Simulation summary

At the LAK level, Y6Ga2O in Fm-3m shows a density of states within about 0.2 eV of the Fermi energy of 0.966 states/eV per atom. According to DFT (r2SCAN), NiPtAl2 in P4/mmm (+4.5% shear strain between [100] and [001]) has a density of states within about 0.2 eV of the Fermi energy of 0.401 states/eV per atom, a Fermi-surface average of v_F of 6.795 10⁵ m/s, a strain energy of 9.548 meV/atom and a shear stress τ of 5.205 GPa. At the r2SCAN+rVV10 level, Nb3Se in Pm-3n shows a density of states within about 0.2 eV of the Fermi energy of 0.542 states/eV per atom. At the revTPSS level, Nb2Co3Cu in R-3m shows a density of states within about 0.2 eV of the Fermi energy of 1.356 states/eV per atom. At the DFT-PBEsol level, Mn2Ag in I4/mmm (remark: not the ground state) shows a density of states within about 0.2 eV of the Fermi energy of 0.843 states/eV per atom, a Fermi-surface average of v_F of 2.937 10⁵ m/s, a near-E_F spin polarization of 35.19 % and a highest spin moment of any atom of 3.157 μ_B. At the DFT-PBEsol level, Fe2Pt3Pd2 in C2/m (lattice fixed to that of Fe2Pt3Ni2) shows a density of states within about 0.2 eV of the Fermi energy of 0.982 states/eV per atom, a near-E_F spin polarization of -12.85 % and a highest spin moment of any atom of 2.849 μ_B. At the DFT (r2SCAN) level, Sc2MnNi3 in Cmmm (ε_[001] = -0.8%, uniaxial) shows a density of states within about 0.2 eV of the Fermi energy of 0.676 states/eV per atom, a near-E_F spin polarization of -23.86 % and a highest spin moment of any atom of 3.772 μ_B. According to SCAN, GaAlNSb in Pmc21 has a density of states within about 0.2 eV of the Fermi energy of 0.194 states/eV per atom. According to DFT-PBEsol, Zr2TiBi in Cmcm (-2.25% axial strain along [001] at fixed cross-section) has a density of states within about 0.2 eV of the Fermi energy of 1.060 states/eV per atom, a strain energy of 4.888 meV/atom and a uniaxial stress σ (positive in tension) of -3.080 GPa. At the DFT (LDA) level, Ti2FePt in P4/mmm shows a density of states within about 0.2 eV of the Fermi energy of 0.894 states/eV per atom and a Fermi-surface average of v_F of 2.819 10⁵ m/s. According to DFT-PBEsol, NbWMo in Cmme (at a pressure of 16 GPa) has a density of states within about 0.2 eV of the Fermi energy of 0.481 states/eV per atom and a H − H(C2/m) of 10.88 meV/atom. At the hybrid DFT (HSE06) level, Ru3Ni3Ge2Si2 in Cm (+0.5% (010) biaxial strain) shows a density of states within about 0.2 eV of the Fermi energy of 0.339 states/eV per atom, a strain energy of 0.426 meV/atom and a mean biaxial stress (tension positive) of 1.090 GPa.